Simulation summary

r2SCAN run on Hf₃VZn₈ intermetallic (R3m) finished: Hf 5d PDOS per atom integrated over occupied states = 3.7, occupied Hf 5d band centre relative to EF = -1.97 eV, V 3d PDOS per atom integrated over occupied states = 4.0, occupied V 3d band centre relative to EF = -1.55 eV, Zn 3d PDOS per atom integrated over occupied states = 9.9, occupied Zn 3d band centre relative to EF = -7.60 eV
r2SCAN run on strontium hexafluoroplumbate (SrPbF₆) (Fm3̄m) finished: Pb 6s PDOS per atom integrated over occupied states = 0.7, occupied Pb 6s band center relative to the valence band maximum = -5.38 eV, Pb 6p PDOS per atom integrated over occupied states = 0.6, occupied Pb 6p band center relative to the valence band maximum = -2.19 eV, F 2p PDOS per atom integrated over occupied states = 5.6, occupied F 2p band center relative to the valence band maximum = -0.73 eV
r2SCAN+rVV10 run on TlGdS₂ (thallium gadolinium sulfide) (R3̄m) finished: S 3p PDOS per atom integrated over occupied states = 4.7, occupied S 3p band center relative to the valence band maximum = -2.47 eV
r2SCAN run on LaCuGa₂Si (lanthanum copper gallium silicide) (Imm2) finished: Ga 4s PDOS per atom integrated over occupied states = 1.0, occupied Ga 4s band centre relative to EF = -7.47 eV, Ga 4p PDOS per atom integrated over occupied states = 2.2, occupied Ga 4p band centre relative to EF = -3.82 eV, Si 3p PDOS per atom integrated over occupied states = 2.9, occupied Si 3p band centre relative to EF = -3.73 eV
r2SCAN+rVV10 run on GeRbScTe₃ (P2₁/m) finished: Rb 4p PDOS per atom integrated over occupied states = 6.0, occupied Rb 4p band center relative to the valence band maximum = -11.62 eV, Sc 3d PDOS per atom integrated over occupied states = 1.7, occupied Sc 3d band center relative to the valence band maximum = -2.13 eV, Ge 4s PDOS per atom integrated over occupied states = 1.7, occupied Ge 4s band center relative to the valence band maximum = -7.73 eV
r2SCAN+rVV10 run on ClScTe (Pmmn) finished: Sc 3d PDOS per atom integrated over occupied states = 1.6, Te 5s PDOS per atom integrated over occupied states = 1.8, occupied Te 5s band center relative to the valence band maximum = -11.07 eV, Te 5p PDOS per atom integrated over occupied states = 4.6, occupied Te 5p band center relative to the valence band maximum = -2.54 eV, Cl 3p PDOS per atom integrated over occupied states = 5.5
r2SCAN+rVV10 run on CsBiCl₁₄ (cesium bismuth chloride) (P1) finished: Cs 5p PDOS per atom integrated over occupied states = 6.0, occupied Cs 5p band center relative to the valence band maximum = -6.51 eV, Bi 6s PDOS per atom integrated over occupied states = 1.9, occupied Bi 6s band center relative to the valence band maximum = -9.05 eV, Bi 6p PDOS per atom integrated over occupied states = 1.8, Cl 3p PDOS per atom integrated over occupied states = 5.1
r2SCAN run on TiRhPt intermetallic (P6₃/mmc) finished: Ti 3d PDOS per atom integrated over occupied states = 2.7, occupied Ti 3d band centre relative to EF = -2.81 eV, Rh 4d PDOS per atom integrated over occupied states = 8.4, occupied Rh 4d band centre relative to EF = -2.96 eV, Pt 5d PDOS per atom integrated over occupied states = 8.9, occupied Pt 5d band centre relative to EF = -3.94 eV
r2SCAN run on YPtP (yttrium platinum phosphide) (P6₃/mmc) finished: Y 4d PDOS per atom integrated over occupied states = 2.0, occupied Y 4d band centre relative to EF = -3.28 eV, Pt 5d PDOS per atom integrated over occupied states = 8.9, occupied Pt 5d band centre relative to EF = -4.08 eV, P 3p PDOS per atom integrated over occupied states = 3.8, occupied P 3p band centre relative to EF = -4.22 eV
r2SCAN run on Na3MoO3N (Pmn21) finished: Mo 4d PDOS per atom integrated over occupied states = 3.9, occupied Mo 4d band center relative to the valence band maximum = -3.43 eV, O 2p PDOS per atom integrated over occupied states = 5.0, occupied O 2p band center relative to the valence band maximum = -2.17 eV, N 2p PDOS per atom integrated over occupied states = 4.1, occupied N 2p band center relative to the valence band maximum = -0.73 eV
r2SCAN run on Ti3VGa2N2 (P3m1) finished: Ti 3d PDOS per atom integrated over occupied states = 2.7, occupied Ti 3d band centre relative to EF = -2.67 eV, V 3d PDOS per atom integrated over occupied states = 3.7, occupied V 3d band centre relative to EF = -2.41 eV, Ga 4s PDOS per atom integrated over occupied states = 1.2, occupied Ga 4s band centre relative to EF = -6.47 eV
r2SCAN+rVV10 run on C₇H₇BO₃ (Cc) finished: O 2p PDOS per atom integrated over occupied states = 4.8, occupied O 2p band center relative to the valence band maximum = -3.78 eV
r2SCAN+rVV10 run on C₁₀H₁₀N₄ (P1̄) finished: C 2p PDOS per atom integrated over occupied states = 2.7, occupied C 2p band center relative to the valence band maximum = -5.31 eV, H 1s PDOS per atom integrated over occupied states = 0.7, occupied H 1s band center relative to the valence band maximum = -6.14 eV, N 2p PDOS per atom integrated over occupied states = 3.8, occupied N 2p band center relative to the valence band maximum = -4.08 eV
r2SCAN+rVV10 run on C₁₉H₁₃N (C2/c) finished: C 2p PDOS per atom integrated over occupied states = 2.8, occupied C 2p band center relative to the valence band maximum = -5.21 eV, H 1s PDOS per atom integrated over occupied states = 0.7, occupied H 1s band center relative to the valence band maximum = -6.31 eV, N 2p PDOS per atom integrated over occupied states = 3.6, occupied N 2p band center relative to the valence band maximum = -4.11 eV
r2SCAN run on Ba₆In₂P (barium indium phosphide) (P2₁/c) finished: P 3p PDOS per atom integrated over occupied states = 5.0, occupied P 3p band centre relative to EF = -1.99 eV
r2SCAN run on MgRuIr₂Ga₄ intermetallic (R3̄m) finished: Ru 4d PDOS per atom integrated over occupied states = 7.6, occupied Ru 4d band centre relative to EF = -2.28 eV, Ir 5d PDOS per atom integrated over occupied states = 8.2, occupied Ir 5d band centre relative to EF = -2.95 eV, Ga 4s PDOS per atom integrated over occupied states = 1.1, occupied Ga 4s band centre relative to EF = -7.75 eV
r2SCAN run on CeO₇P₂ (P2₁2₁2₁) finished: Ce 5d PDOS per atom integrated over occupied states = 1.3, occupied Ce 5d band center relative to the valence band maximum = -3.57 eV, Ce 4f PDOS per atom integrated over occupied states = 0.8, occupied Ce 4f band center relative to the valence band maximum = -1.63 eV, P 3p PDOS per atom integrated over occupied states = 1.0, occupied P 3p band center relative to the valence band maximum = -4.84 eV
r2SCAN run on ordered W₀.₅Mo₀.₅B (I4₁md) finished: W 5d PDOS per atom integrated over occupied states = 4.9, occupied W 5d band centre relative to EF = -4.22 eV, Mo 4d PDOS per atom integrated over occupied states = 5.2, occupied Mo 4d band centre relative to EF = -4.03 eV, B 2p PDOS per atom integrated over occupied states = 2.5, occupied B 2p band centre relative to EF = -5.85 eV
r2SCAN+rVV10 run on Rb₂KUSe₄ (rubidium potassium uranium selenide) (P2/m) finished: Rb 4p PDOS per atom integrated over occupied states = 6.0, occupied Rb 4p band center relative to the valence band maximum = -10.75 eV, K 3p PDOS per atom integrated over occupied states = 6.0, occupied K 3p band center relative to the valence band maximum = -12.79 eV, U 6d PDOS per atom integrated over occupied states = 2.6, U 5f PDOS per atom integrated over occupied states = 2.8
r2SCAN run on Mg₁₃Fe intermetallic (C2/m) finished: Fe 3d PDOS per atom integrated over occupied states = 7.0, occupied Fe 3d band centre relative to EF = -2.43 eV
r2SCAN run on Bi2MgS4 (C2/m) finished: Bi 6s PDOS per atom integrated over occupied states = 1.9, occupied Bi 6s band center relative to the valence band maximum = -10.02 eV, Bi 6p PDOS per atom integrated over occupied states = 2.2, S 3p PDOS per atom integrated over occupied states = 4.9, occupied S 3p band center relative to the valence band maximum = -2.23 eV
r2SCAN run on La2AgGa3 (Fmmm) finished: La 5d PDOS per atom integrated over occupied states = 2.0, occupied La 5d band centre relative to EF = -1.92 eV, La 4f PDOS per atom integrated over occupied states = 0.1, occupied La 4f band centre relative to EF = -1.39 eV, Ag 4d PDOS per atom integrated over occupied states = 9.7, occupied Ag 4d band centre relative to EF = -5.20 eV
r2SCAN+rVV10 run on C₄H₁₄N₃O₁₂S₂Tb (P1̄) finished: C 2p PDOS per atom integrated over occupied states = 3.4, occupied C 2p band center relative to the valence band maximum = -4.72 eV, O 2p PDOS per atom integrated over occupied states = 4.6, occupied O 2p band center relative to the valence band maximum = -3.50 eV, S 3p PDOS per atom integrated over occupied states = 2.7, occupied S 3p band center relative to the valence band maximum = -4.21 eV
r2SCAN run on Ag₂GaS₃ (silver gallium sulfide) (Cc) finished: Ag 4d PDOS per atom integrated over occupied states = 9.7, occupied Ag 4d band centre relative to EF = -3.44 eV, Ga 4s PDOS per atom integrated over occupied states = 1.0, occupied Ga 4s band centre relative to EF = -8.06 eV, Ga 4p PDOS per atom integrated over occupied states = 1.7, S 3p PDOS per atom integrated over occupied states = 4.7
r2SCAN+U run on silver neptunyl(V) selenite (AgNpO₂(SeO₃)) (P1̄) finished: Se 4p PDOS per atom integrated over occupied states = 2.1, occupied Se 4p band center relative to the valence band maximum = -5.38 eV, O 2p PDOS per atom integrated over occupied states = 4.7, occupied O 2p band center relative to the valence band maximum = -3.26 eV
r2SCAN run on Fe₃ZnSb₈ (iron zinc antimonide) (P2/m) finished: Sb 5p PDOS per atom integrated over occupied states = 3.4, occupied Sb 5p band centre relative to EF = -3.22 eV
r2SCAN run on TiNb₁₁ intermetallic (Cmmm) finished: Ti 3d PDOS per atom integrated over occupied states = 2.7, occupied Ti 3d band centre relative to EF = -1.21 eV, Nb 4d PDOS per atom integrated over occupied states = 4.3, occupied Nb 4d band centre relative to EF = -1.65 eV
r2SCAN run on RbBeInF6 (P21/m) finished: F 2p PDOS per atom integrated over occupied states = 5.6, occupied F 2p band center relative to the valence band maximum = -1.39 eV
r2SCAN run on La₃Co₂Cu₄ intermetallic (C2/m) finished: La 5d PDOS per atom integrated over occupied states = 2.4, occupied La 5d band centre relative to EF = -2.17 eV, La 4f PDOS per atom integrated over occupied states = 0.2, occupied La 4f band centre relative to EF = -1.71 eV, Co 3d PDOS per atom integrated over occupied states = 7.9, occupied Co 3d band centre relative to EF = -1.79 eV
r2SCAN run on ZrVFe intermetallic (Amm2) finished: Zr 4d PDOS per atom integrated over occupied states = 3.2, occupied Zr 4d band centre relative to EF = -1.69 eV, V 3d PDOS per atom integrated over occupied states = 4.0, occupied V 3d band centre relative to EF = -1.38 eV, Fe 3d PDOS per atom integrated over occupied states = 6.7, occupied Fe 3d band centre relative to EF = -2.51 eV
r2SCAN+rVV10 run on RuIrSb6 (C2/m) finished: Sb 5p PDOS per atom integrated over occupied states = 3.2, occupied Sb 5p band centre relative to EF = -2.77 eV
r2SCAN+rVV10 run on C18H20B2F6MnN12Sb (P-1) finished: H 1s PDOS per atom integrated over occupied states = 0.7, occupied H 1s band center relative to the valence band maximum = -7.23 eV, F 2p PDOS per atom integrated over occupied states = 5.6, occupied F 2p band center relative to the valence band maximum = -5.39 eV